| formula | system | theory | remark | harmonic frequency ω [cm-1] |
|---|---|---|---|---|
| InAs(110) (bare) | band of the symmetric Mo-O stretch of O bonded to In and Mo (one mode per cell) at the reacting site after the step MoO2Cl2 → MoO2Cl* + Cl*, 1.6 nm² per periodic cell | PBEsol | the product may have lower forms | 891 |